Computed values

When LaIn(BO₃)₂ (R-3, no. 148) is calculated with DFT (r2SCAN), the E_form is -2.79 eV per atom. When Co₂Mn₇N₉ (310) (C2/m, no. 12) is calculated with DFT (r2SCAN), the surface energy γ is 0.99 J m-2. When Cs2Ni2Mo3O12 (P213) is calculated with r²SCAN+U (remark: the magnetic order is undecided), the maximum magnetic moment on an individual atom is 1.73 μB, the spontaneous magnetization is 0.00 T and the energy gain of the FM state over the most stable alternative spin configuration is -1 meV per magnetic atom. When SrLa₂O₄ (I-42d, no. 122) is calculated with hybrid DFT (HSE06), the calculated Eg (direct) is 5.43 eV and the calculated band gap in the presence of spin-orbit coupling is 5.35 eV.